Simulation summary

r2SCAN+U gives NiFe2(PO4)2 (P21/c) (at 600 K) a lattice thermal conductivity (κl) along [100] of 2.9 W/m-K, a phonon thermal conductivity along b of 3.8 W/m-K and a κph ∥ c of 2.8 W/m-K.
r2SCAN+rVV10 predicts that chalcopyrite ZnSnSb2 has an average linear thermal expansion coefficient at 300 K of 6.8 ppm/°C, an average linear CTE (300–1000 K) of 7.1 ppm/°C, a full-QHA average linear expansion coefficient α at 300 K of 7.0 ppm/°C, a Grüneisen parameter γ at 300 K of 0.78, a thermal pressure slope αV·KT at 300 K of 1.0 MPa/K and a relative volume increase due to zero-point motion of 0.30 % of volume.
DFT (r2SCAN) predicts that MgAuF5 (P-1, No. 2) has a √⟨u²⟩ per Cartesian component for Mg at 0 K of 0.052 Å, a √⟨u²⟩ per Cartesian component for Au at 0 K of 0.033 Å and a √⟨u²⟩ per Cartesian component for F at 0 K of 0.067 Å.
DFT (r2SCAN) gives Ta3AsP6O24 (R3, No. 146) (remark: signs depend on the cell's orientation) a piezoelectric stress constant (e11) of -0.69 C m⁻², a piezoelectric stress constant (e14) of 0.22 C m⁻², a piezoelectric stress constant (e15) of -0.26 C m⁻², a piezoelectric stress constant (e22) of -0.58 C m⁻², a piezoelectric stress constant (e31) of -0.11 C m⁻² and a piezoelectric stress constant (e33) of 0.16 C m⁻².